Simulation summary

1. atomic C adsorbed on Al/Co-terminated CoAl(110) precovered with 6.6 AlCl per nm², 0.91 nm² cell: optB88-vdW//rev-vdW-DF2 (remark: the same calculation in rev-vdW-DF2 missed its lab check on clean surfaces) formation energy (against CH4(g) and H2(g)) 1.80 eV, change in adsorption energy from the clean surface (positive if weaker) 0.29 eV
2. HCOOH* decomposition to COOH* and H* on the (101̄5) face of ruthenium carrying 1.8 acetylacetonate groups per square nanometer, 1.69 nm² cell, acac: acetylacetonate: rev-vdW-DF2 (remark: not checked against measurements) reaction energy (each species adsorbed separately) -0.68 eV
3. zinc-blende AlP (space group F-43m), interstitial F, charge -1, no free-carrier scattering: HSE06 (partly with r²SCAN force constants) + T-matrix and Boltzmann transport (remark: the same calculation in r2SCAN missed its lab check on dopants that give free carriers; the defect's scattering is probably a little low; rough, as an atom is too loosely held to be harmonic) lattice thermal conductivity at 300 K (1e17 defects/cm³) 105 W/(m K), lattice thermal conductivity at 300 K (1e18 defects/cm³) 102 W/(m K), lattice thermal conductivity at 300 K (1e19 defects/cm³) 84.9 W/(m K), lattice thermal conductivity at 300 K (1e20 defects/cm³) 43.1 W/(m K), lattice thermal conductivity at 300 K (1e21 defects/cm³) 15.1 W/(m K)
4. gas-phase abstraction Cu(P(CH3)3)Cp + NH2 → Cu(P(CH2)(CH3)2)Cp + NH3: r²SCAN-D4//ωB97X-D3(BJ) (remark: the same calculation in ωB97M-V missed its lab check on transition metals' reaction enthalpies) reaction enthalpy at 298 K -34.4 kJ/mol